We ran HISS on Ba2TiMnO6 (Fm-3m) (remark: not the ground state) and found that its lowest q = 0 optical phonon frequency ν_opt (minus sign if imaginary) is -190.1 cm^-1. We ran rSCAN on CaNiLiGa (R3m) (on the lattice of SrNiLiGa) and found that its N(E) within ~0.2 eV of EF is 0.633 states/eV per atom.